DFT (PBEsol) predicts that MgPd5 (space group P-62m) (on the lattice of RuPd5) has a lowest optical-branch frequency at the BZ center (negative for an imaginary mode) of 105.1 1/cm.